Within PBEsol, ZnNiHf₂N in P4/nmm, No. 129 is found to have a D(E) averaged from about 0.2 eV below to about 0.2 eV above EF of 0.416 states/eV per atom.

A (001) film of Au2Ag3Zn6 (about 10 Å thick (on the ordered crystal's own axes), with Hg for the outermost Au) was studied in LDA (remark: doubtful), where its D(E) averaged from about 0.2 eV below to about 0.2 eV above EF equals 0.352 states/eV per atom.

NiCaSi₂ in P6₃/mmc, No. 194 was studied in rMS-RPBEl, where its D(E) averaged from about 0.2 eV below to about 0.2 eV above EF equals 0.297 states/eV per atom.

A (110)-oriented slab of Pt₄MoW (~8 Å thick, outermost Mo replaced by V) was studied in r²SCAN, where its D(E) averaged from about 0.2 eV below to about 0.2 eV above EF equals 0.897 states/eV per atom.